Calculated properties

Within r²SCAN+rVV10, a (102)-oriented MgIn2SiP4 surface in I-42m is found to have a surface energy of 0.93 J/m². Li2Ru4Ga2Al3 in I4/mmm was studied in r²SCAN+rVV10, where its shear modulus equals 72 GPa and its Young's modulus equals 169 GPa. KNb13O33 in P1 was studied in DFT-r2SCAN, where its formation energy equals -2.87 eV per atom. Within DFT-r2SCAN, YZnF5 in C2/c is found to have a hole self-trapping energy of 1.19 eV and a depth of the self-trapped hole's level of 2.84 eV. MgSiTe3 in R-3 was studied in r²SCAN+rVV10, where its magnetic moment equals 0.00 μB per atom. Within DFT-r2SCAN, Ti4Co7Ge4 in P-43m is found to have a density of 7.81 g/cm³, an energy above competing phases of 21 meV/atom, a cohesive energy of 4.99 eV/atom and a states at Fermi level of 0.41 per eV per atom. Within DFT-r2SCAN, La2O3 in P6_3mc is found to have a share of the equilibrium shape on its main form of face of 56 %, an elongation of the equilibrium shape of 1 and a formation energy of a 5 nm particle of -3.511 eV per atom. Within r²SCAN, against HSE06's band edges, Be_Al in Sr10Ca2Ga4Al10O32Te in I-4 is found to have a defect's deepest level, from the nearer band edge of 1.14 eV and a defect's acceptor level, above the valence-band top of 1.14 eV.